AgCd$_2$Nb [P4/mmm]; DFT-PBEsol; elastic constant C13 104.8 GPa; elastic constant C33 140.5 GPa; elastic constant C44 63.47 GPa; Drude plasma energy (mean over directions) 5.624 eV; Drude plasma energy (in the basal plane) 6.245 eV; Drude plasma energy (along c) 4.110 eV
VLiBeO$_4$ [I$\bar{4}$], (100) plane strained biaxially by +2.25%, remaining dimensions unchanged; DFT (LDA); computed band gap 3.4 eV